Within r2SCAN+rVV10, Co2 Fe2 Ge3 Li2 Ti3 in Imm2 is found to have a bulk modulus B_0 of 175 GPa.

Within r2SCAN, B1 Re2 Ta1 in Cmcm is found to have a bulk modulus B_0 of 340 GPa.